Simulation summary

Task: estimate the LDA result for CuAg3In2 in P2/m.
Answer: density of states N(E) averaged over approximately E_F ± 0.2 eV 0.287 states/eV per atom

Q: What does rev-vdW-DF2 give for Sb3GaN2As2 in Cmm2?
A: The calculated E_g is 0.0 eV.